Calculated properties

[PET-OMat-S (machine-learned potential)] rhombohedral MoCo intermetallic (space group R3̄m, rhombohedral) (remark: not the ground state): formation energy = 0.26 eV/atom
[TM] orthorhombic zirconium titanium hafnium germanide (Zr₃TiHf₂Ge₄) (space group Amm2, orthorhombic) (remark: doubtful: it includes the strain energy of another functional's geometry): formation energy = -0.89 eV/atom
[vdW-DF3-opt2] tetragonal SrCoHgGa₂ intermetallic (space group P4/mmm, tetragonal): theoretical band gap = 0.00 eV
[PBEsol] NiZnCl6 (space group R-3): volume = 19.6 Å³/atom
[HSE06] B19 PdTi (space group Pmma, orthorhombic), +1% uniaxial strain along [001]: density of states within about 0.2 eV of the Fermi level = 0.763 states/eV per atom, mean Fermi velocity = 3.916 10⁵ m/s, energy relative to the unstrained cell = 0.843 meV/atom, uniaxial stress, positive in tension = 1.852 GPa
[PBEsol] trigonal Ga₅InP₄Sb₂ (space group P3m1, trigonal): volume = 23.7 Å³/atom
[HSE06] chalcopyrite As₂CdSn (space group I4̄2d, tetragonal): theoretical smallest direct gap = 0.214 eV; vs experiment: band gap 0.26 eV (chalcopyrite, 298 K)
[HSE06] rhombohedral lead cadmium tin telluride (Pb₂CdSnTe₄) (space group R3m, rhombohedral): theoretical band gap = 0.55 eV
[PBEsol] tetragonal titanium cobalt nickel germanide (TiCoNi₂Ge₂) (space group P4mm, tetragonal), on the lattice of TiPdNi2Ge2: bulk modulus = 126 GPa
[r²SCAN] trigonal CMoNNb (space group P3m1, trigonal): formation energy = -0.52 eV/atom
[PBEsol] CoRu2Cu (space group P4/mmm) (remark: without LO-TO splitting): highest zone-center phonon frequency = 250 cm-1
[SevenNet-0 (machine-learned potential)] monoclinic Ga₂Se₇Si₂ (space group C2/m, monoclinic): bulk modulus = 27 GPa